At the transition-state theory on optB88-vdW//r2SCAN+rVV10 level, the reaction [C6H17N2Si]* + Ru(dmpd)2 → dmpd* + [C6H17N2Si]Ru(dmpd)* (Ru(dmpd)2 = bis(2,4-dimethylpentadienyl)ruthenium) at a full inhibitor layer of bis(dimethylamino)dimethylsilane (bound by SiMe2(NMe2)2 → SiC6H17N2* + ½ H2; 1.9 per nm²) on Ru(0001) (clean surface) (1.57 nm² supercell, gas pressure 10 Pa) (remark: not checked against measurements; from a constrained structure, not a true saddle; with estimated vibrations) shows a log10 of the rate constant from the adsorbed state in s⁻¹ at 250 °C of -20.6.
At the transition-state theory on rev-vdW-DF2//r2SCAN+rVV10 level, the reaction O-H* + Ru(EtCp)2 → O-Ru(EtCp)* + EtCpH (Ru(EtCp)2 = bis(ethylcyclopentadienyl)ruthenium) at a full inhibitor layer of aniline (bound by aniline + OH* → C6H6N* + H2O; 4.5 per nm²) on amorphous Al$_{2}$O$_{3}$ with 7.2×10¹⁴ OH/cm² (1.11 nm² supercell, gas pressure 10 Pa) (remark: not checked against measurements; from a constrained structure, not a true saddle; one patch of a glass that a learned potential made; the slab has a lower form; with estimated vibrations) shows a log10 of the rate constant from the adsorbed state in s⁻¹ at 250 °C of -77.6.
At the transition-state theory on HSE06-D3(BJ)//r2SCAN+rVV10 level, the reaction AlMe3 → AlC2H6* + CH3* (AlMe3 = trimethylaluminium) on amorphous SiO$_{2}$ with 4.1×10¹⁴ OH/cm² (1.45 nm² supercell, gas pressure 10 Pa) (remark: r2SCAN+rVV10 missed its lab check on sticking probabilities; one patch of a glass that a learned potential made; the slab has a lower form; with estimated vibrations) shows a log10 of the rate constant from the adsorbed state in s⁻¹ at 250 °C of -13.5.
At the transition-state theory on rev-vdW-DF2//r2SCAN+rVV10 level, the reaction MoO2Br2 → MoO2Br2* (in which the surface's Si-N bond parts) on amorphous Si3N4 with 4.3 NH2 and 4.3 NH per nm² (1.16 nm² cell, gas at 10 Pa) (remark: this method missed its lab check on sticking probabilities; its edge-sharing tetrahedra may be unusually reactive; one patch of a glass that a learned potential made; the slab has a lower form; with estimated vibrations) shows a log10 of the rate constant from the adsorbed state in s⁻¹ at 250 °C of 2.9.